Computed values

## HfZrTi₂S₈ (P2)
HSEsol results
remark: doubtful: it includes the strain energy of another functional's geometry
excess enthalpy over a mechanical mixture of P21212 ZrTiS₄ and P21212 HfTiS₄: 0.163 meV/atom